Calculated properties

We ran binary-encounter-Bethe (BEB) theory on Hartree-Fock orbitals with an ωB97M-V threshold on gaseous SbBr2 (name: antimony dibromide) (remark: this method missed its lab check) and found that its total electron ionization (EI) cross-section maximum is 12.5 Å². When gaseous PtOBr (name: bromooxoplatinum) is calculated with binary-encounter-Bethe (BEB) theory on G0W0 levels//ωB97X-D3(BJ) (remark: not checked against measurements; a ground state's spin is unsure; spin-contaminated), the total electron ionization (EI) cross-section maximum is 11.4 Å² and the electron energy E_max at peak ionization cross section is 76 eV. When gaseous BOCl (name: chlorooxoboron) is calculated with binary-encounter-Bethe (BEB) theory on Hartree-Fock orbitals with an ωB97M-V threshold (remark: this method missed its lab check), the total electron ionization (EI) cross-section maximum is 5.58 Å². When gaseous Si(SiH3)F2 (name: difluoro(silyl)silicon) is calculated with binary-encounter-Bethe (BEB) theory on Hartree-Fock orbitals with an ωB97M-V threshold (remark: this method missed its lab check), the total electron ionization (EI) cross-section maximum is 8.47 Å². We ran binary-encounter-Bethe (BEB) theory on G0W0 levels//ωB97X-D3(BJ) on gaseous SiH3(OEt) (name: ethoxysilane) (remark: this method missed its lab check) and found that its total electron ionization (EI) cross-section maximum is 11.6 Å². When gaseous FeI3 (name: iron triiodide) is calculated with binary-encounter-Bethe (BEB) theory on G0W0 levels//ωB97X-D3(BJ) (remark: not checked against measurements), the total electron ionization (EI) cross-section maximum is 19.4 Å² and the electron energy E_max at peak ionization cross section is 58 eV. When gaseous Y(NH2)(NEtMe)2 (name: amidobis(ethylmethylamido)yttrium) is calculated with binary-encounter-Bethe (BEB) theory on G0W0 levels//ωB97X-D3(BJ) (remark: not checked against measurements), the total electron ionization (EI) cross-section maximum is 32.1 Å² and the electron energy E_max at peak ionization cross section is 72 eV. When gaseous Pt(O2CH) (name: (formato)platinum) is calculated with binary-encounter-Bethe (BEB) theory on G0W0 levels//ωB97X-D3(BJ) (remark: not checked against measurements), the total electron ionization (EI) cross-section maximum is 13.1 Å² and the electron energy E_max at peak ionization cross section is 80 eV. When gaseous SiO(OH)2 (name: dihydroxooxosilicon) is calculated with binary-encounter-Bethe (BEB) theory on Hartree-Fock orbitals with an ωB97M-V threshold (remark: this method missed its lab check), the total electron ionization (EI) cross-section maximum is 7.38 Å². When gaseous RhCp(C2H4)(CO) (name: carbonyl(cyclopentadienyl)(ethylene)rhodium) is calculated with binary-encounter-Bethe (BEB) theory on G0W0 levels//ωB97X-D3(BJ) (remark: not checked against measurements), the total electron ionization (EI) cross-section maximum is 27.8 Å² and the electron energy E_max at peak ionization cross section is 74 eV. When gaseous InMe2(SiH3) (name: dimethyl(silyl)indium) is calculated with binary-encounter-Bethe (BEB) theory on G0W0 levels//ωB97X-D3(BJ) (remark: this method missed its lab check), the total electron ionization (EI) cross-section maximum is 16.1 Å².